First-principles data

crystal & symmetry & case & theory & remark & valence band maximum below the vacuum level [eV] \\
\hline
NaPr2IrO6 & P21/c & (001) surface, ending in 2 O over NaIr, from the bulk band edges & DFT-r2SCAN & 4f levels left out & 5.0 \\
(010) Zn2MgO3 surface & Cc & outermost layer MgZnO2, subsurface MgZnO2, from the bulk band edges & DFT-HSE06 & - & 6.6 \\